Simulation summary

With r²SCAN with semicore states, we obtain for an O atom (bonded to 3 In and 1 Ga at 2.07 to 2.23 Å) in amorphous In-Ga-Zn oxide (In:Ga:Zn = 3:2:1) (defect-free, quenched sample 8) (remark: such values missed their lab check; a learned potential made the glass; the sign means little, as η is near 1) a nuclear quadrupole coupling constant C_Q of ¹⁷O of -2.12 MHz.
Calculations on an O atom (bonded to 2 Ga and 1 Zn; to 2 Ga without the defect; 2.66 Å from the defect) at interstitial H (charge -1; as H on metal; nearest metals Zn at 1.6 Å, Ga at 1.8 Å, Ga at 2.9 Å, Zn at 3.1 Å and Zn at 3.2 Å) in amorphous Ga-Zn oxide (Ga:Zn = 2:1) with LAK on r²SCAN geometries (remark: such values missed their lab check; a learned potential made the glass; usually not the lowest form at this charge) yield a nuclear quadrupole coupling constant C_Q of ¹⁷O of -4.64 MHz.
With LAK on r²SCAN geometries, we obtain for an O atom (bonded to 4 In; 3.84 Å from the defect) at interstitial H (charge -1; as H on metal; nearest metals In at 1.9 Å, In at 1.9 Å, Ga at 2.6 Å, In at 3.2 Å and Ga at 3.3 Å) in a-InGaO (In:Ga = 2:1) (remark: such values missed their lab check; a learned potential made the glass; usually not the lowest form at this charge; includes a lasting rearrangement of the glass) a nuclear quadrupole coupling constant C_Q of ¹⁷O of 1.88 MHz.
Calculations on an O atom (of a hydroxyl; neighbours Ga at 1.86 Å (which has 4 O), Zn at 2.05 Å (4 O); H at 0.983 Å; 0.98 Å from the defect) at interstitial H (charge -1; as a hydroxyl; nearest metals Ga at 2.4 Å, Zn at 2.4 Å, Zn at 2.8 Å, Zn at 3.0 Å and Zn at 3.1 Å) in a-GaZnO (Ga:Zn = 1:5) with r²SCAN (remark: such values missed their lab check; a learned potential made the glass; metals trap two of the electrons, and in HSE06 such forms are almost never as stable as charge +1; includes a lasting rearrangement of the glass) yield a nuclear quadrupole coupling constant C_Q of ¹⁷O of -5.77 MHz and a quadrupolar asymmetry of 0.48.
With r²SCAN with semicore states, we obtain for an O atom (bonded to 2 In and 1 Ga at 1.82 to 2.25 Å) in amorphous In-Ga oxide (In:Ga = 3:1) (defect-free, quenched sample 7) (remark: such values missed their lab check; a learned potential made the glass) a nuclear quadrupole coupling constant C_Q of ¹⁷O of 5.07 MHz.
With r²SCAN, we obtain for an O atom (bonded to 3 Ga; 2.89 Å from the defect) at an O vacancy holding one H (charge +1; as H on metal; the missing O was bonded to 2 Ga and 1 Zn; nearest metals Ga at 1.7 Å, Ga at 2.2 Å, Zn at 2.7 Å, Ga at 2.9 Å and Ga at 3.5 Å) in a-In–Ga–Zn–O with cation ratio In:Ga:Zn = 1:4:1 (remark: such values missed their lab check; a learned potential made the glass) a nuclear quadrupole coupling constant C_Q of ¹⁷O of 6.30 MHz and a quadrupolar asymmetry of 0.03.
Calculations on an O atom (bonded to 4 In; 3.16 Å from the defect) at an O vacancy holding one H (charge +1; as H on metal; the missing O was bonded to 4 In; nearest metals In at 1.9 Å, In at 2.4 Å, In at 2.4 Å, In at 2.8 Å and Zn at 3.5 Å) in a-InZnO (In:Zn = 2:1) with LAK on r²SCAN geometries (remark: such values missed their lab check; a learned potential made the glass) yield a nuclear quadrupole coupling constant C_Q of ¹⁷O of -2.28 MHz.
With LAK on r²SCAN geometries, we obtain for an O atom (bonded to 1 In and 2 Zn; 3.98 Å from the defect) at interstitial H (charge -1; as a hydroxyl; nearest metals Zn at 2.3 Å, Zn at 2.5 Å, Ga at 2.6 Å, Ga at 2.6 Å and Zn at 2.7 Å) in a-In–Ga–Zn–O with cation ratio In:Ga:Zn = 1:3:6 (remark: such values missed their lab check; a learned potential made the glass; it may ionize in a larger cell; metals trap two of the electrons, and in HSE06 such forms are almost never as stable as charge +1) a nuclear quadrupole coupling constant C_Q of ¹⁷O of 4.96 MHz.
With r²SCAN, we obtain for an O atom (neighbours Ga at 1.81 Å (which has 4 O), Ga at 1.88 Å (5 O), In at 2.16 Å (5 O); 2.51 Å from the defect) at an O vacancy holding one H (charge -1; as H on metal; the missing O was bonded to 1 In and 2 Ga; nearest metals Ga at 1.3 Å, Ga at 2.0 Å, In at 2.2 Å, Ga at 3.5 Å and Ga at 3.6 Å) in a-InGaO (In:Ga = 1:5) (remark: such values missed their lab check; a learned potential made the glass; metals trap two of the electrons, and in HSE06 such forms are almost never as stable as charge +1) a nuclear quadrupole coupling constant C_Q of ¹⁷O of 5.54 MHz and a quadrupolar asymmetry of 0.52.
With r²SCAN with semicore states, we obtain for an O atom (bonded to 1 Ga and 3 Zn at 1.86 to 2.16 Å) (the higher in coupling of 2 such) in a-GaZnO (Ga:Zn = 1:2) (melt-quench model no. 4, without defects) (remark: such values missed their lab check; a learned potential made the glass) a nuclear quadrupole coupling constant C_Q of ¹⁷O of 3.19 MHz.
With LAK on r²SCAN geometries, we obtain for an O atom (bonded to 2 In, 1 Ga and 1 Zn; 3.70 Å from the defect) at an O vacancy (charge 0; the missing O was bonded to 3 In and 1 Zn; nearest metals In at 1.7 Å, Zn at 1.9 Å, In at 2.5 Å, In at 2.6 Å and In at 3.2 Å) in a-In–Ga–Zn–O with cation ratio In:Ga:Zn = 2:1:3 (remark: such values missed their lab check; a learned potential made the glass; includes a lasting rearrangement of the glass) a nuclear quadrupole coupling constant C_Q of ¹⁷O of -2.84 MHz.
With HSE06 on r²SCAN geometries, we obtain for an O atom (bonded to 1 In, 1 Ga and 1 Zn; 2.72 Å from the defect) at an O vacancy with one H 2.1 Å away (charge -1; as H on metal; the missing O was bonded to 3 In; the metals nearest to the vacant site are In at 1.8 Å, In at 2.1 Å, In at 2.5 Å, In at 3.7 Å and In at 3.7 Å) in a-In–Ga–Zn–O with cation ratio In:Ga:Zn = 3:1:2 (remark: such values missed their lab check; a learned potential made the glass; the structure isn't a minimum in HSE06; it may ionize in a larger cell; metals trap two of the electrons, and in HSE06 such forms are almost never as stable as charge +1) a nuclear quadrupole coupling constant C_Q of ¹⁷O of -5.33 MHz.
With LAK on r²SCAN geometries, we obtain for an O atom (bonded to 3 In; 3.95 Å from the defect) at an O vacancy with one H 3.9 Å away (charge -1; as H on metal; the missing O was bonded to 2 In and 1 Ga; the metals nearest to the vacant site are In at 1.6 Å, In at 2.0 Å, In at 2.9 Å, In at 3.5 Å and Ga at 3.5 Å) in low-density a-InGaZnO$_{4}$ (ρ = 5.24 g/cm³) (remark: such values missed their lab check; a learned potential made the glass; metals trap two of the electrons, and in HSE06 such forms are almost never as stable as charge +1) a nuclear quadrupole coupling constant C_Q of ¹⁷O of 3.27 MHz.
Calculations on an O atom (bonded to 1 In and 2 Ga; to 2 In and 2 Ga without the defect; 2.67 Å from the defect) at an O vacancy (charge 0; the missing O was bonded to 3 In and 1 Ga; nearest metals In at 1.7 Å, Ga at 1.8 Å, In at 2.2 Å, In at 2.6 Å and Ga at 3.0 Å) in a-InGaO (In:Ga = 1:1) with r²SCAN (remark: such values missed their lab check; a learned potential made the glass; the sign means little, as η is near 1) yield a nuclear quadrupole coupling constant C_Q of ¹⁷O of 4.05 MHz and a quadrupolar asymmetry of 0.94.
Calculations on an O atom (bonded to 2 In and 2 Zn; 3.48 Å from the defect) at interstitial H (charge +1; as a hydroxyl; nearest metals Zn at 2.4 Å, Zn at 2.5 Å, In at 2.6 Å, In at 2.7 Å and In at 2.7 Å) in amorphous In-Zn oxide (In:Zn = 1:3) with LAK on r²SCAN geometries (remark: such values missed their lab check; a learned potential made the glass) yield a nuclear quadrupole coupling constant C_Q of ¹⁷O of -2.40 MHz.
With LAK on r²SCAN geometries, we obtain for an O atom (bonded to 3 Ga; 2.92 Å from the defect) at interstitial H (charge -1; as H on metal; nearest metals Ga at 1.5 Å, Ga at 2.4 Å, Ga at 3.1 Å, Ga at 3.2 Å and Ga at 3.3 Å) in amorphous Ga2O3 (remark: such values missed their lab check; a learned potential made the glass; usually not the lowest form at this charge) a nuclear quadrupole coupling constant C_Q of ¹⁷O of 4.49 MHz.
Calculations on an O atom (bonded to 3 Ga; 3.94 Å from the defect) at interstitial H (charge -1; as H on metal; nearest metals In at 1.9 Å, In at 2.0 Å, Ga at 2.7 Å, In at 3.1 Å and Zn at 3.2 Å) in a-In–Ga–Zn–O with cation ratio In:Ga:Zn = 2:3:1 with r²SCAN (remark: such values missed their lab check; a learned potential made the glass; usually not the lowest form at this charge; includes a lasting rearrangement of the glass) yield a nuclear quadrupole coupling constant C_Q of ¹⁷O of 5.19 MHz and a quadrupolar asymmetry of 0.36.
With LAK on r²SCAN geometries, we obtain for an O atom (bonded to 4 Zn; 3.42 Å from the defect) at an O vacancy (charge +2; the missing O was bonded to 2 In and 2 Zn; nearest metals In at 2.2 Å, Zn at 2.2 Å, In at 2.3 Å, Zn at 2.8 Å and Zn at 3.4 Å) in a-InZnO (In:Zn = 1:2) (remark: such values missed their lab check; a learned potential made the glass) a nuclear quadrupole coupling constant C_Q of ¹⁷O of -3.16 MHz.
With r²SCAN, we obtain for an O atom (bonded to 2 In and 2 Zn; to 2 In and 1 Zn without the defect; 2.71 Å from the defect) at interstitial H (charge -1; as H on metal; nearest metals In at 1.9 Å, Zn at 2.0 Å, In at 2.2 Å, In at 3.0 Å and In at 3.4 Å) in a-InZnO (In:Zn = 1:1) (remark: such values missed their lab check; a learned potential made the glass; usually not the lowest form at this charge; includes a lasting rearrangement of the glass) a nuclear quadrupole coupling constant C_Q of ¹⁷O of -2.92 MHz and a quadrupolar asymmetry of 0.76.
Calculations on an O atom (neighbours Ga at 1.89 Å (which has 5 O), Ga at 2.00 Å (5 O), Zn at 2.06 Å (5 O), Ga at 2.07 Å (5 O); 3.49 Å from the defect) at interstitial H (charge -1; as H on metal; nearest metals Ga at 1.6 Å, Ga at 2.7 Å, Ga at 3.2 Å, Ga at 3.2 Å and Zn at 3.4 Å) in a-GaZnO (Ga:Zn = 5:1) with HSE06 on r²SCAN geometries (remark: such values missed their lab check; a learned potential made the glass; usually not the lowest form at this charge; includes a lasting rearrangement of the glass) yield a nuclear quadrupole coupling constant C_Q of ¹⁷O of 3.16 MHz and a quadrupolar asymmetry of 0.25.
Calculations on an O atom (bonded to 1 Ga and 3 Zn; 3.67 Å from the defect) at interstitial H (charge -1; as a hydroxyl; nearest metals Zn at 2.3 Å, Zn at 2.5 Å, Zn at 2.5 Å, Zn at 2.6 Å and Zn at 2.9 Å) in a-In–Ga–Zn–O with cation ratio In:Ga:Zn = 1:1:4 with r²SCAN (remark: such values missed their lab check; a learned potential made the glass; metals trap two of the electrons, and in HSE06 such forms are almost never as stable as charge +1; includes a lasting rearrangement of the glass) yield a nuclear quadrupole coupling constant C_Q of ¹⁷O of -1.92 MHz and a quadrupolar asymmetry of 0.29.
Calculations on an O atom (neighbours Zn at 1.95 Å (which has 4 O), In at 2.11 Å (5 O), In at 2.15 Å (5 O); 2.57 Å from the defect) at interstitial H (charge -1; as H on metal; nearest metals In at 1.8 Å, In at 2.3 Å, In at 2.7 Å, In at 3.0 Å and Ga at 3.2 Å) in a-In–Ga–Zn–O with cation ratio In:Ga:Zn = 3:1:1 with HSE06 on r²SCAN geometries (remark: such values missed their lab check; a learned potential made the glass; usually not the lowest form at this charge) yield a nuclear quadrupole coupling constant C_Q of ¹⁷O of 4.50 MHz and a quadrupolar asymmetry of 0.85.
Calculations on an O atom (bonded to 2 Ga and 1 Zn; to 2 Ga and 2 Zn without the defect; 3.00 Å from the defect) at interstitial H (charge +1; as a hydroxyl; nearest metals Ga at 2.4 Å, Zn at 2.6 Å, Zn at 2.9 Å, Ga at 3.2 Å and Zn at 3.2 Å) in a-GaZnO (Ga:Zn = 1:1) with r²SCAN (remark: such values missed their lab check; a learned potential made the glass; includes a lasting rearrangement of the glass) yield a nuclear quadrupole coupling constant C_Q of ¹⁷O of 5.21 MHz and a quadrupolar asymmetry of 0.57.
With HSE06 on r²SCAN geometries, we obtain for an O atom (bonded to 4 In; 3.49 Å from the defect) at an O vacancy (charge +2; the missing O was bonded to 2 In and 1 Ga; nearest metals Ga at 2.2 Å, In at 2.5 Å, Ga at 2.5 Å, In at 2.9 Å and In at 3.5 Å) in a-InGaO (In:Ga = 1:2) (remark: such values missed their lab check; a learned potential made the glass) a nuclear quadrupole coupling constant C_Q of ¹⁷O of -2.56 MHz.
With r²SCAN, we obtain for an O atom (bonded to 1 In and 2 Zn; 2.81 Å from the defect) at an O vacancy (charge 0; the missing O was bonded to 1 In and 3 Zn; nearest metals Zn at 1.7 Å, Zn at 1.7 Å, Zn at 1.7 Å, In at 2.5 Å and In at 3.4 Å) in a-InZnO (In:Zn = 1:5) (remark: such values missed their lab check; a learned potential made the glass) a nuclear quadrupole coupling constant C_Q of ¹⁷O of 3.45 MHz and a quadrupolar asymmetry of 0.79.
With HSE06 on r²SCAN geometries, we obtain for an O atom (bonded to 3 In and 1 Zn; 3.68 Å from the defect) at an O vacancy holding one H (charge -1; as H on metal; the missing O was bonded to 3 In and 1 Zn; nearest metals In at 2.0 Å, In at 2.0 Å, Zn at 2.3 Å, In at 2.5 Å and In at 3.7 Å) in amorphous In-Ga-Zn oxide (In:Ga:Zn = 5:1:3) (remark: such values missed their lab check; a learned potential made the glass; it may ionize in a larger cell; metals trap two of the electrons, and in HSE06 such forms are almost never as stable as charge +1) a nuclear quadrupole coupling constant C_Q of ¹⁷O of 1.68 MHz.
Calculations on an O atom (bonded to 4 In at 2.06 to 2.63 Å) in a-InZnO (In:Zn = 5:1) (melt-quench model no. 3, without defects) with LAK on r²SCAN geometries (remark: such values missed their lab check; a learned potential made the glass) yield a nuclear quadrupole coupling constant C_Q of ¹⁷O of 1.52 MHz.
Calculations on an O atom (bonded to 2 In and 2 Ga; to 2 In and 1 Ga without the defect; 3.60 Å from the defect) at interstitial H (charge -1; as a hydroxyl; nearest metals In at 2.7 Å, In at 2.9 Å, Ga at 3.1 Å, Ga at 3.2 Å and In at 3.2 Å) in amorphous In-Ga-Zn oxide (In:Ga:Zn = 1:2:1) with r²SCAN (remark: such values missed their lab check; a learned potential made the glass; metals trap two of the electrons, and in HSE06 such forms are almost never as stable as charge +1; includes a lasting rearrangement of the glass; the sign means little, as η is near 1) yield a nuclear quadrupole coupling constant C_Q of ¹⁷O of -3.09 MHz and a quadrupolar asymmetry of 0.92.
With LAK on r²SCAN geometries, we obtain for an O atom (bonded to 3 In and 1 Zn; 3.18 Å from the defect) at interstitial H (charge -1; as a hydroxyl; nearest metals In at 2.6 Å, In at 2.7 Å, In at 2.7 Å, In at 3.0 Å and In at 3.1 Å) in a-In–Ga–Zn–O with cation ratio In:Ga:Zn = 4:1:1 (remark: such values missed their lab check; a learned potential made the glass; it may ionize in a larger cell; metals trap two of the electrons, and in HSE06 such forms are almost never as stable as charge +1) a nuclear quadrupole coupling constant C_Q of ¹⁷O of 2.25 MHz.
Calculations on an O atom (bonded to 3 In; 3.31 Å from the defect) at interstitial H (charge -1; as H on metal; nearest metals In at 1.9 Å, In at 2.8 Å, In at 2.8 Å, In at 3.1 Å and In at 3.5 Å) in amorphous In2O3 with r²SCAN (remark: such values missed their lab check; a learned potential made the glass; usually not the lowest form at this charge) yield a nuclear quadrupole coupling constant C_Q of ¹⁷O of 3.32 MHz and a quadrupolar asymmetry of 0.70.